HSE06 hybrid DFT run on cubic AlGa3P4 [P-43m, #215], substitutional Re on the Ga site, chemically ordered alloy finished: minimum stable charge state = -1 e